{"compound": "Bi4Sb2STe8", "space_group": "P-1", "system": "Sn at the Bi position (SnBi) (next to 2 S and 4 Te), 1 in 8", "method": "LDA", "remark": "doubtful: it includes the strain energy of another functional's geometry", "ΔE_sub [eV]": 0.11}
{"compound": "MnPTe3", "system": "Si substituting for P in a sheet, 1 in 6", "method": "r2SCAN", "remark": "doubtful: it includes the strain energy of another functional's geometry", "ΔE_sub [eV]": -0.88}
{"compound": "Na3SbSeS3", "space_group": "R3m", "system": "Ti substituting for Sb, 1 in 4", "method": "r2SCAN", "ΔE_sub [eV]": -2.26}
{"compound": "ordered AlSb0.5As0.5", "space_group": "P-4m2", "system": "Si at the Al position (SiAl), 1 in 16", "method": "PBE+D3(BJ)", "ΔE_sub [eV]": 1.60}
{"compound": "C15 Al2Sc", "space_group": "Fd-3m", "system": "Mg at the Sc position (MgSc), 1 in 8", "method": "r2SCAN", "ΔE_sub [eV]": 1.43}
{"compound": "Heusler FeCo2Si", "system": "Ni at the Fe position (NiFe), 1 in 8", "method": "PET-OMat-S (machine-learned potential)", "ΔE_sub [eV]": 0.06}
{"compound": "titanium dioxide", "space_group": "P3121", "system": "N at the O position (NO), 1 in 18", "method": "LDA", "remark": "doubtful: it includes the strain energy of another functional's geometry", "ΔE_sub [eV]": 5.35}
{"compound": "In3Ga2As2Sb3", "space_group": "Cm", "system": "Se substituting for As (next to 3 Ga and 1 In), 1 in 6", "method": "PBEsol", "remark": "doubtful", "ΔE_sub [eV]": -0.21}